Computed values

Cs12Ag5BiCuV5Te24 [P1], (01-1) surface by r2SCAN+rVV10 → surface energy 0.23 J/m²
Ge₃TeSe₂ [P3m1, trigonal] by r2SCAN+D4 → density 5.63 g/cm³, energy above competing phases 49 meV/atom
VNi₄Pt₆Au₃ [P4/mmm, tetragonal] by DFT (r2SCAN) → bulk modulus 212 GPa
ZrCoSi [Pnma, orthorhombic] by DFT-PBEsol → bulk modulus 184 GPa
La₁₅AgCu₁₆O₄₈ [Cm, monoclinic] by r2SCAN+U → largest atomic moment 0.81 μB, magnetisation 0.00 T
CaZnGeO₄ [Pnma, orthorhombic] by DFT (r2SCAN) → magnetic moment 0.00 μB per atom
Mg₃RuI₈ [R3̄m, rhombohedral] by HSE06+D3 → theoretical least direct gap 2.59 eV, density 5.32 g/cm³, energy above competing phases 0 meV/atom
SrO₂ (strontium peroxide) [P3₁21, trigonal] by DFT (r2SCAN) → magnetic moment 0.00 μB per atom
CuInZrS₃ [Cmcm, orthorhombic], elements: metals by r2SCAN+rVV10 → energy of the cheapest swap of two unlike atoms 2.11 eV
Ca₃Zn₄ (001) [Immm, orthorhombic] by RPBE → adsorption energy of N by RPBE -0.30 eV
Cs₂Ca₂HfNb₂O₁₀ [P2₁/c, monoclinic] by DFT (r2SCAN) → bulk modulus 59 GPa
α-lithium gallate, silicon replacing gallium (Si_Ga) by a hydrogen-like model (on r2SCAN's band mass) (remark: a hydrogen-like estimate) → defect's donor level by HSE06, below the conduction-band bottom 0.03 eV, defect's deepest level by HSE06, from the nearer band edge 0.03 eV